First-principles data

Task: estimate the r²SCAN+rVV10 result for AcNa3S3 in R-3.
Answer: volume 26.8 Å³/atom

Task: estimate the DFT-r2SCAN result for MnS4ScZn in Imma.
Answer: volume 19.5 Å³/atom

Task: estimate the DFT-r2SCAN result for CeN6Nd5 in C2/m.
Answer: volume 16.9 Å³/atom

Task: estimate the r²SCAN+rVV10 result for I6LiNp in P-31m.
Answer: volume 39.4 Å³/atom

Task: estimate the DFT-r2SCAN result for Sc6Ir5Au in Cmmm.
Answer: volume 17.0 Å³/atom

Task: estimate the r²SCAN+rVV10 result for Rb3LiPu2S6 in C2/m.
Answer: volume 26.8 Å³/atom

Q: What does DFT-r2SCAN give for PdSc8Zn2 in C2/m?
A: The volume is 21.2 Å³/atom.

Task: estimate the DFT-r2SCAN result for As4HfNi3PdTi2 in Pm.
Answer: volume 15.4 Å³/atom

Task: estimate the DFT-r2SCAN result for Ca2IrO6Ru in C2/m.
Answer: volume 11.2 Å³/atom

Task: estimate the DFT-r2SCAN result for Ba2BiInO6 in Pn-3.
Answer: volume 15.2 Å³/atom

Q: What does DFT-r2SCAN give for B6Fe12Nd in R-3m?
A: The volume is 10.6 Å³/atom.

Q: What does DFT-r2SCAN give for BaH8Mo2 in Cm?
A: The volume is 10.1 Å³/atom.